1. Co2Ir (Cmcm): r2SCAN meta-GGA relative change in magnetic moment per unit volumetric strain, (dM/M)/(dV/V) 1.03, bulk modulus −V(∂P/∂V) 246 GPa
2. CoVS<sub>2</sub> (Pnma, #62): r2SCAN meta-GGA maximum ρλ over the transport axes 323 ×10⁻¹⁶ Ω m², transport spin polarisation 54 %
3. Sc2HfP3 (C2/m): r2SCAN meta-GGA reflectance (λ = 450 nm) 41 %, reflectance (λ = 550 nm) 36 %, reflectance (λ = 633 nm) 33 %, reflectance (λ = 650 nm) 33 %
4. Ag<sub>2</sub>ZrTe<sub>3</sub> (C2/m, #12): r²SCAN+rVV10 silver 4d occupation number per atom 9.8, DOS-weighted average of E − E<sub>VBM</sub> over occupied Ag 4d states -4.58 eV, zirconium 4d occupation number per atom 2.9, DOS-weighted average of E − E<sub>VBM</sub> over occupied Zr 4d states -2.60 eV, tellurium 5s occupation number per atom 1.8, DOS-weighted average of E − E<sub>VBM</sub> over occupied Te 5s states -11.26 eV
5. Sr<sub>4</sub>BiNTe (I4mm, #107): HSE06 hybrid DFT calculated E<sub>g</sub> 1.34 eV
6. CaRhIr (Imma): r2SCAN meta-GGA minimum Ir–Ir interatomic distance 2.60 angstrom, NN Rh–Ir separation 2.66 angstrom, NN Ca–Rh separation 3.07 angstrom
7. ordered Mg<sub>0.8</sub>Zn<sub>0.2</sub> (I4/m, #87): r2SCAN meta-GGA lightness in the CIE L*a*b* color space 97, a* value 0.00, b* (CIELAB color) 0.00, CIELAB chroma C* 0.00
8. C13H11NO3S (P-1): r²SCAN+rVV10 shifted to the HSE06 gap photon energy hν at the 1 per micron onset of direct absorption 4.57 eV, calculated E<sub>onset</sub> − E<sub>g</sub> 0.04 eV, photon energy hν at the 10 per micron onset of direct absorption 4.73 eV, direct absorption coefficient at 589 nm 0.00 per μm, η<sub>max</sub> of an ideal 0.5 μm thick solar cell (direct transitions only) 0.0 %